{"formula": "Mg2HfTi2CN4", "sg": "R3m", "case": "dilute Cu dopant", "xc": "r²SCAN", "Cu solution enthalpy [eV]": 3.15, "solution energy of Cu at the solubility limit [eV]": 3.26, "Cu-induced volume change per dopant atom [Å3]": 9.3, "change in heat of solution ΔH_sol on going from the elemental reference to saturation [eV]": 0.11}
{"formula": "polar corundum FeGaO3", "xc": "r2SCAN+U", "shear modulus [GPa]": 95, "Young's modulus [GPa]": 250}